Within transition-state theory on rev-vdW-DF2//r²SCAN+rVV10, the reaction Mo(C6H6)* + H2 → MoH(C6H6·H)* on amorphous Si3N4 with 4.3 NH2 and 4.3 NH per nm², carrying the product of Mo(C6H6)2 → Mo(C6H6)* + C6H6 (1.16 nm² slab cell, gas phase at 10 Pa) (remark: not checked against measurements; a lower path may exist; includes a rearrangement of the surface; its edge-sharing tetrahedra may be unusually reactive; its electronic state is in doubt; one patch of a glass that a learned potential made; the adsorbed molecule has a nearly broken bond; the precursor's own reaction is doubtful; the product can fall back, so it assumes a further step that takes 1 s; the slab has a lower form; with estimated vibrations) is found to have a lg(r_net / s⁻¹) per site, competing pathways excluded, T = 150 °C of -17.6, a lg(r_net / s⁻¹) per site, competing pathways excluded, T = 250 °C of -16.2, a lg(r_net / s⁻¹) per site, competing pathways excluded, T = 350 °C of -15.2 and a lg(r_net / s⁻¹) per site, competing pathways excluded, T = 450 °C of -14.6. The reaction [CH3O3S]* + Mo(CO)6 → [CH3O3S]Mo(CO)5* + CO at a full inhibitor layer of methanesulfonic acid (bound by MeSO3H + OH* → CH3SO3* + H2O; 3.4 per nm²), less one molecule per cell, on amorphous SiO2 surface bearing 4.1 OH groups per nm² (1.45 nm² slab cell, gas phase at 10 Pa) was studied in transition-state theory on rev-vdW-DF2//r²SCAN+rVV10 (remark: not checked against measurements; one patch of a glass that a learned potential made; the slab has a lower form; with estimated vibrations), where its lg(r_net / s⁻¹) per site, competing pathways excluded, T = 150 °C equals -10.5, its lg(r_net / s⁻¹) per site, competing pathways excluded, T = 250 °C equals -8.3 and its lg(r_net / s⁻¹) per site, competing pathways excluded, T = 350 °C equals -6.9. Within transition-state theory on r²SCAN+rVV10, the reaction O-H* + Ru(chd)(CO)3 → O-Ru(CO)3(chd·H)* (Ru(chd)(CO)3 = tricarbonyl(1,3-cyclohexadiene)ruthenium) on amorphous Al2O3 surface bearing 7.2 OH groups per nm² (1.11 nm² slab cell, gas phase at 10 Pa) (remark: this method missed its lab check on sticking probabilities; a lower path may exist; one patch of a glass that a learned potential made; the product can fall back, so it assumes a further step that takes 1 s; the slab has a lower form; with estimated vibrations) is found to have a lg(r_net / s⁻¹) per site, competing pathways excluded, T = 150 °C of -16.0, a lg(r_net / s⁻¹) per site, competing pathways excluded, T = 250 °C of -15.6, a lg(r_net / s⁻¹) per site, competing pathways excluded, T = 350 °C of -15.4 and a lg(r_net / s⁻¹) per site, competing pathways excluded, T = 450 °C of -15.2. Within transition-state theory on r²SCAN+rVV10, the reaction HfCp(NMe2)3 → Hf(C5H5)(NMe2)2* + NMe2* (HfCp(NMe2)3 = (cyclopentadienyl)tris(dimethylamido)hafnium) on W(110), with half a layer of O in threefold hollows (2×1) (1.13 nm² cell, gas at 10 Pa) (remark: this method missed its lab check on sticking probabilities; crowded by its periodic images; no saddle was found; the product can fall back, so it assumes a further step that takes 1 s) is found to have a lg(r_net / s⁻¹) per site, competing pathways excluded, T = 150 °C of 4.1, a lg(r_net / s⁻¹) per site, competing pathways excluded, T = 250 °C of 2.6, a lg(r_net / s⁻¹) per site, competing pathways excluded, T = 350 °C of -1.0 and a lg(r_net / s⁻¹) per site, competing pathways excluded, T = 450 °C of -3.7. Within transition-state theory on optB88-vdW//r²SCAN+rVV10, the reaction Ru(EtCp)(dmpd) → C14H19Ru* + H* (by C-H scission; Ru(EtCp)(dmpd) = (2,4-dimethylpentadienyl)(ethylcyclopentadienyl)ruthenium) at a full inhibitor layer of acetic acid (bound by AcOH → C2H3O2* + ½ H2; 7.6 per nm²), less one molecule per cell, on bare ruthenium(0001) (1.57 nm² slab cell, gas phase at 10 Pa) (remark: not checked against measurements; a product has no bond to the surface, and might desorb; assumes that the H is carried off; with estimated vibrations) is found to have a lg(r_net / s⁻¹) per site, competing pathways excluded, T = 150 °C of -12.3, a lg(r_net / s⁻¹) per site, competing pathways excluded, T = 250 °C of -10.2 and a lg(r_net / s⁻¹) per site, competing pathways excluded, T = 350 °C of -8.7. Within transition-state theory on rev-vdW-DF2//r²SCAN+rVV10, the reaction MoCl5 → MoCl4* + Cl* at a full inhibitor layer of acetylacetone (enol) (bound by Hacac + OH* → C5H7O2* + H2O; 3.3 per nm²), less one molecule per cell, on amorphous HfO2 surface bearing 6.7 OH groups per nm² (1.19 nm² slab cell, gas phase at 10 Pa) (remark: not checked against measurements; from a constrained structure, not a true saddle; one patch of a glass that a learned potential made; other bonds change too; the product can fall back, so it assumes a further step that takes 1 s; the top may be a constrained point on the way into the layer; with estimated vibrations) is found to have a lg(r_net / s⁻¹) per site, competing pathways excluded, T = 250 °C of -1.7, a lg(r_net / s⁻¹) per site, competing pathways excluded, T = 400 °C of -4.3 and a lg(r_net / s⁻¹) per site, competing pathways excluded, T = 550 °C of -6.0.